DFT results

Compound; Space group; Functional; Remark; Result; experimental value
Mg6GeO8; #225; Boltzmann equation in r2SCAN; -; "off-diagonal fraction κ_OD/κ_L at 300 K (BTE, r2SCAN) 4.15 %; κ_L,max/κ_L,min at 300 K (r2SCAN, BTE) 1.00; lattice thermal conductivity along the least conductive direction at 300 K (r2SCAN) 14.9 W/m-K; mean relative phonon linewidth at 300 K (BTE, r2SCAN) 1.11 %; mean κ_lat at T = 300 K obtained by solving the phonon Boltzmann equation with r2SCAN force constants 14.85 W/m-K"; -
ordered Cd0.8Zn0.2Se; #160; Boltzmann equation in r2SCAN; -; "off-diagonal fraction κ_OD/κ_L at 300 K (BTE, r2SCAN) 2.77 %; κ_L,max/κ_L,min at 300 K (r2SCAN, BTE) 1.00; worst-direction phonon thermal conductivity k_ph at 300 K (Boltzmann transport, r2SCAN) 4.51 W/m-K; mean relative phonon linewidth at 300 K (BTE, r2SCAN) 2.54 %; mean κ_lat at T = 300 K obtained by solving the phonon Boltzmann equation with r2SCAN force constants 4.51 W/m-K"; -
scheelite-type scandium vanadate; -; Boltzmann equation in r2SCAN; -; "off-diagonal fraction κ_OD/κ_L at 300 K (BTE, r2SCAN) 12.68 %; κ_L,max/κ_L,min at 300 K (r2SCAN, BTE) 1.46; worst-direction phonon thermal conductivity k_ph at 300 K (Boltzmann transport, r2SCAN) 4.17 W/m-K; mean relative phonon linewidth at 300 K (BTE, r2SCAN) 2.52 %; mean κ_lat at T = 300 K obtained by solving the phonon Boltzmann equation with r2SCAN force constants 5.46 W/m-K; average lattice thermal conductivity at 300 K for a grain size of 20 nm (r2SCAN) 3.75 W/m-K"; -
Zn2GeSe4; #121; Boltzmann equation in r2SCAN+rVV10; -; "off-diagonal fraction κ_OD/κ_L at 300 K (BTE, r2SCAN) 1.08 %; κ_L,max/κ_L,min at 300 K (r2SCAN, BTE) 1.61; worst-direction phonon thermal conductivity k_ph at 300 K (Boltzmann transport, r2SCAN) 5.74 W/m-K; mean relative phonon linewidth at 300 K (BTE, r2SCAN) 0.94 %; r²SCAN+rVV10 κ_l,avg at T = 300 K 6.9 W/m-K"; -
TlTmTe2; R-3m; Boltzmann equation in r2SCAN; -; "off-diagonal fraction κ_OD/κ_L at 300 K (BTE, r2SCAN) 7.21 %; κ_L,max/κ_L,min at 300 K (r2SCAN, BTE) 1.33; worst-direction phonon thermal conductivity k_ph at 300 K (Boltzmann transport, r2SCAN) 0.79 W/m-K; mean relative phonon linewidth at 300 K (BTE, r2SCAN) 3.34 %; average lattice thermal conductivity at 300 K (r2SCAN) 0.966 W/m-K"; -
CdGa4Sb4S; #160; Boltzmann equation in r2SCAN+rVV10; -; "off-diagonal fraction κ_OD/κ_L at 300 K (BTE, r2SCAN) 0.67 %; κ_L,max/κ_L,min at 300 K (r2SCAN, BTE) 1.51; worst-direction phonon thermal conductivity k_ph at 300 K (Boltzmann transport, r2SCAN) 9.49 W/m-K; mean relative phonon linewidth at 300 K (BTE, r2SCAN) 0.80 %; r²SCAN+rVV10 κ_l,avg at T = 300 K 12.7 W/m-K"; -
Sr4SnN4; #2; Boltzmann equation in r2SCAN+rVV10; -; "off-diagonal fraction κ_OD/κ_L at 300 K (BTE, r2SCAN) 12.13 %; κ_L,max/κ_L,min at 300 K (r2SCAN, BTE) 1.31; worst-direction phonon thermal conductivity k_ph at 300 K (Boltzmann transport, r2SCAN) 2.62 W/m-K; mean relative phonon linewidth at 300 K (BTE, r2SCAN) 2.84 %; mean κ_lat at T = 300 K obtained by solving the phonon Boltzmann equation with r2SCAN force constants 2.92 W/m-K"; -
karrooite (magnesium dititanate); #63; Boltzmann equation in r2SCAN; -; "off-diagonal fraction κ_OD/κ_L at 300 K (BTE, r2SCAN) 7.18 %; κ_L,max/κ_L,min at 300 K (r2SCAN, BTE) 1.18; lattice thermal conductivity along the least conductive direction at 300 K (r2SCAN) 9.24 W/m-K; mean relative phonon linewidth at 300 K (BTE, r2SCAN) 2.89 %; mean κ_lat at T = 300 K obtained by solving the phonon Boltzmann equation with r2SCAN force constants 9.93 W/m-K"; -
beta-lanthanum scandium borate; #155; Boltzmann equation in r2SCAN; -; "off-diagonal fraction κ_OD/κ_L at 300 K (BTE, r2SCAN) 21.55 %; κ_L,max/κ_L,min at 300 K (r2SCAN, BTE) 1.00; lattice thermal conductivity along the least conductive direction at 300 K (r2SCAN) 2.88 W/m-K; mean relative phonon linewidth at 300 K (BTE, r2SCAN) 2.80 %; mean κ_lat at T = 300 K obtained by solving the phonon Boltzmann equation with r2SCAN force constants 2.88 W/m-K"; LaSc3(BO3)4 (monoclinic, C2/c): thermal conductivity 3.2 W/(m K) (single crystal, 300 K, undoped)
MgZnTeS; #156; Boltzmann equation in r2SCAN+rVV10; -; "off-diagonal fraction κ_OD/κ_L at 300 K (BTE, r2SCAN) 0.37 %; κ_L,max/κ_L,min at 300 K (r2SCAN, BTE) 1.76; worst-direction phonon thermal conductivity k_ph at 300 K (Boltzmann transport, r2SCAN) 10.01 W/m-K; mean relative phonon linewidth at 300 K (BTE, r2SCAN) 1.00 %; r²SCAN+rVV10 κ_l,avg at T = 300 K 15.08 W/m-K"; -
InGa2N3; #36; Boltzmann equation in r2SCAN; -; "off-diagonal fraction κ_OD/κ_L at 300 K (BTE, r2SCAN) 0.00 %; κ_L,max/κ_L,min at 300 K (r2SCAN, BTE) 1.10; worst-direction phonon thermal conductivity k_ph at 300 K (Boltzmann transport, r2SCAN) 62.91 W/m-K; mean relative phonon linewidth at 300 K (BTE, r2SCAN) 0.30 %; average lattice thermal conductivity at 300 K (r2SCAN) 66.4 W/m-K"; -
InSbSe4; #10; Boltzmann equation in r2SCAN; relaxed again to a c axis 18% longer than its try's; "off-diagonal fraction κ_OD/κ_L at 300 K (BTE, r2SCAN) 2.62 %; mean relative phonon linewidth at 300 K (dispersion-corrected r2SCAN) 2.1 %"; -
La3GaSe6; #36; Boltzmann equation in r2SCAN; -; "off-diagonal fraction κ_OD/κ_L at 300 K (BTE, r2SCAN) 8.49 %; lattice thermal conductivity anisotropy κ_max/κ_min at 300 K (r2SCAN) 1.32; lattice thermal conductivity along the least conductive direction at 300 K (r2SCAN) 1.64 W/m-K; mean phonon Γ/ω (r2SCAN, 300 K) 1.4 %; mean κ_lat at T = 300 K obtained by solving the phonon Boltzmann equation with r2SCAN force constants 1.92 W/m-K"; -
ordered InAs0.5P0.5; #115; Boltzmann equation in r2SCAN+rVV10; -; "off-diagonal fraction κ_OD/κ_L at 300 K (BTE, r2SCAN) 0.00 %; κ_L,max/κ_L,min at 300 K (r2SCAN, BTE) 1.07; worst-direction phonon thermal conductivity k_ph at 300 K (Boltzmann transport, r2SCAN) 36.00 W/m-K; mean relative phonon linewidth at 300 K (BTE, r2SCAN) 0.80 %; mean κ_lat at T = 300 K obtained by solving the phonon Boltzmann equation with r2SCAN force constants 37.78 W/m-K"; -
silver plumbite; #15; Boltzmann equation in r2SCAN; -; "off-diagonal fraction κ_OD/κ_L at 300 K (BTE, r2SCAN) 6.85 %; κ_L,max/κ_L,min at 300 K (r2SCAN, BTE) 1.80; worst-direction phonon thermal conductivity k_ph at 300 K (Boltzmann transport, r2SCAN) 1.75 W/m-K; mean relative phonon linewidth at 300 K (BTE, r2SCAN) 2.32 %; average lattice thermal conductivity at 300 K (r2SCAN) 2.43 W/m-K"; -
K2Zn3SiAs4; #21; Boltzmann equation in r2SCAN; -; "off-diagonal fraction κ_OD/κ_L at 300 K (BTE, r2SCAN) 14.92 %; κ_L,max/κ_L,min at 300 K (r2SCAN, BTE) 2.93; worst-direction phonon thermal conductivity k_ph at 300 K (Boltzmann transport, r2SCAN) 0.61 W/m-K; mean phonon Γ/ω (r2SCAN, 300 K) 3.8 %; average lattice thermal conductivity at 300 K (r2SCAN) 1.37 W/m-K"; -
hexagonal Li2O2; P63/mmc; Boltzmann equation in r2SCAN; -; "off-diagonal fraction κ_OD/κ_L at 300 K (BTE, r2SCAN) 8.00 %; κ_L,max/κ_L,min at 300 K (r2SCAN, BTE) 1.28; worst-direction phonon thermal conductivity k_ph at 300 K (Boltzmann transport, r2SCAN) 5.70 W/m-K; mean relative phonon linewidth at 300 K (BTE, r2SCAN) 4.00 %; average lattice thermal conductivity at 300 K (r2SCAN) 6.75 W/m-K"; -
CsCa(CO3)F; #189; Boltzmann equation in r2SCAN; -; "off-diagonal fraction κ_OD/κ_L at 300 K (BTE, r2SCAN) 21.55 %; κ_L,max/κ_L,min at 300 K (r2SCAN, BTE) 1.49; worst-direction phonon thermal conductivity k_ph at 300 K (Boltzmann transport, r2SCAN) 1.47 W/m-K; mean relative phonon linewidth at 300 K (BTE, r2SCAN) 5.09 %; average lattice thermal conductivity at 300 K (r2SCAN) 1.7 W/m-K"; -
HfTiO4; P21212; Boltzmann equation in r2SCAN; -; "off-diagonal fraction κ_OD/κ_L at 300 K (BTE, r2SCAN) 11.00 %; κ_L,max/κ_L,min at 300 K (r2SCAN, BTE) 1.85; worst-direction phonon thermal conductivity k_ph at 300 K (Boltzmann transport, r2SCAN) 3.41 W/m-K; mean phonon Γ/ω (r2SCAN, 300 K) 3.3 %; average lattice thermal conductivity at 300 K (r2SCAN) 4.91 W/m-K"; -
Al2GeO4F2; Pnma; Boltzmann equation in r2SCAN; -; "off-diagonal fraction κ_OD/κ_L at 300 K (BTE, r2SCAN) 3.06 %; κ_L,max/κ_L,min at 300 K (r2SCAN, BTE) 1.07; worst-direction phonon thermal conductivity k_ph at 300 K (Boltzmann transport, r2SCAN) 20.92 W/m-K; mean relative phonon linewidth at 300 K (BTE, r2SCAN) 0.69 %; average lattice thermal conductivity at 300 K (r2SCAN) 21.69 W/m-K"; -
YInTe2; #166; Boltzmann equation in r2SCAN+rVV10; -; "off-diagonal fraction κ_OD/κ_L at 300 K (BTE, r2SCAN) 5.73 %; mean relative phonon linewidth at 300 K (BTE, r2SCAN) 3.23 %"; -
CaAgF4; #140; Boltzmann equation in r2SCAN; -; "off-diagonal fraction κ_OD/κ_L at 300 K (BTE, r2SCAN) 10.00 %; mean relative phonon linewidth at 300 K (BTE, r2SCAN) 3.00 %"; -
BaGa2As2; #14; Boltzmann equation in r2SCAN; -; "off-diagonal fraction κ_OD/κ_L at 300 K (BTE, r2SCAN) 6.84 %; lattice thermal conductivity anisotropy κ_max/κ_min at 300 K (r2SCAN) 1.45; lattice thermal conductivity along the least conductive direction at 300 K (r2SCAN) 1.76 W/m-K; mean phonon Γ/ω (r2SCAN, 300 K) 1.5 %; mean κ_lat at T = 300 K obtained by solving the phonon Boltzmann equation with r2SCAN force constants 2.12 W/m-K"; -
ordered Cd0.75Zn0.25S; #31; Boltzmann equation in r2SCAN+rVV10; -; "off-diagonal fraction κ_OD/κ_L at 300 K (BTE, r2SCAN) 1.45 %; κ_L,max/κ_L,min at 300 K (r2SCAN, BTE) 1.16; worst-direction phonon thermal conductivity k_ph at 300 K (Boltzmann transport, r2SCAN) 6.66 W/m-K; mean relative phonon linewidth at 300 K (dispersion-corrected r2SCAN) 0.9 %; mean κ_lat at T = 300 K obtained by solving the phonon Boltzmann equation with r2SCAN force constants 7.11 W/m-K"; -
chalcopyrite copper aluminum ditelluride; -; Boltzmann equation in r2SCAN; -; "off-diagonal fraction κ_OD/κ_L at 300 K (BTE, r2SCAN) 1.00 %; κ_L,max/κ_L,min at 300 K (r2SCAN, BTE) 1.01; worst-direction phonon thermal conductivity k_ph at 300 K (Boltzmann transport, r2SCAN) 9.70 W/m-K; mean relative phonon linewidth at 300 K (BTE, r2SCAN) 1.00 %; average lattice thermal conductivity at 300 K (r2SCAN) 9.8 W/m-K"; thermal conductivity 0.032 W/(cm K) (chalcopyrite)
SrGeSe2; Pmc21; Boltzmann equation in r2SCAN; -; "off-diagonal fraction κ_OD/κ_L at 300 K (BTE, r2SCAN) 6.75 %; κ_L,max/κ_L,min at 300 K (r2SCAN, BTE) 1.98; worst-direction phonon thermal conductivity k_ph at 300 K (Boltzmann transport, r2SCAN) 1.27 W/m-K; mean relative phonon linewidth at 300 K (BTE, r2SCAN) 2.31 %; average lattice thermal conductivity at 300 K (r2SCAN) 1.88 W/m-K"; -
AgHg2AlTe4; #121; Boltzmann equation in r2SCAN+rVV10; -; "off-diagonal fraction κ_OD/κ_L at 300 K (BTE, r2SCAN) 18.18 %; κ_L,max/κ_L,min at 300 K (r2SCAN, BTE) 1.35; worst-direction phonon thermal conductivity k_ph at 300 K (Boltzmann transport, r2SCAN) 0.44 W/m-K; mean relative phonon linewidth at 300 K (BTE, r2SCAN) 7.55 %; mean κ_lat at T = 300 K obtained by solving the phonon Boltzmann equation with r2SCAN force constants 0.54 W/m-K"; -
wurtzite-stannite copper zinc germanium sulfide; #31; Boltzmann equation in r2SCAN; -; "off-diagonal fraction κ_OD/κ_L at 300 K (BTE, r2SCAN) 2.00 %; κ_L,max/κ_L,min at 300 K (r2SCAN, BTE) 1.21; worst-direction phonon thermal conductivity k_ph at 300 K (Boltzmann transport, r2SCAN) 7.66 W/m-K; mean relative phonon linewidth at 300 K (BTE, r2SCAN) 2.60 %; mean κ_lat at T = 300 K obtained by solving the phonon Boltzmann equation with r2SCAN force constants 8.58 W/m-K"; -
SrIn2O4; Pnma; Boltzmann equation in r2SCAN; -; "off-diagonal fraction κ_OD/κ_L at 300 K (BTE, r2SCAN) 6.04 %; κ_L,max/κ_L,min at 300 K (r2SCAN, BTE) 2.03; worst-direction phonon thermal conductivity k_ph at 300 K (Boltzmann transport, r2SCAN) 5.19 W/m-K; mean relative phonon linewidth at 300 K (BTE, r2SCAN) 2.05 %; mean κ_lat at T = 300 K obtained by solving the phonon Boltzmann equation with r2SCAN force constants 7.12 W/m-K; average lattice thermal conductivity at 300 K for a grain size of 20 nm (r2SCAN) 3.19 W/m-K"; -
jervisite (NaScSi2O6); -; Boltzmann equation in r2SCAN; -; "off-diagonal fraction κ_OD/κ_L at 300 K (BTE, r2SCAN) 11.92 %; κ_L,max/κ_L,min at 300 K (r2SCAN, BTE) 1.74; worst-direction phonon thermal conductivity k_ph at 300 K (Boltzmann transport, r2SCAN) 3.86 W/m-K; mean relative phonon linewidth at 300 K (BTE, r2SCAN) 2.08 %; average lattice thermal conductivity at 300 K (r2SCAN) 4.86 W/m-K"; -
B3 aluminum antimonide; -; Boltzmann equation in r2SCAN+rVV10; -; "off-diagonal fraction κ_OD/κ_L at 300 K (BTE, r2SCAN) 0.56 %; κ_L,max/κ_L,min at 300 K (r2SCAN, BTE) 1.00; lattice thermal conductivity along the least conductive direction at 300 K (dispersion-corrected r2SCAN) 56.3 W/m-K; mean relative phonon linewidth at 300 K (BTE, r2SCAN) 0.18 %; mean κ_lat at T = 300 K obtained by solving the phonon Boltzmann equation with r2SCAN force constants 56.30 W/m-K"; thermal conductivity 0.6 W/(cm K), or 60 W/(m K) (298 K, lattice part)
ordered Mg0.5Cd0.5Te; #115; Boltzmann equation in r2SCAN+rVV10; -; "off-diagonal fraction κ_OD/κ_L at 300 K (BTE, r2SCAN) 0.90 %; κ_L,max/κ_L,min at 300 K (r2SCAN, BTE) 1.14; worst-direction phonon thermal conductivity k_ph at 300 K (Boltzmann transport, r2SCAN) 4.85 W/m-K; mean relative phonon linewidth at 300 K (BTE, r2SCAN) 1.33 %; mean κ_lat at T = 300 K obtained by solving the phonon Boltzmann equation with r2SCAN force constants 5.29 W/m-K"; -